Computed values

| formula | case | functional | remark | most stable defect charge state at the valence-band edge of 4H-SiC [e] | stable charge state for EF at the 4H-SiC conduction band minimum [e] |
|---|---|---|---|---|---|
| C on Si's site with added H near the interface of nitrided SiO2 on the polar faces of 4H-SiC | 3.2 Å into the 4H-SiC from interface 1 (4H-SiC Si face (0001), SiO2 nitrided) | r²SCAN | one site in one model; shallow levels aren't counted; the passivant doesn't stay bonded at the defect | 1 | -1 |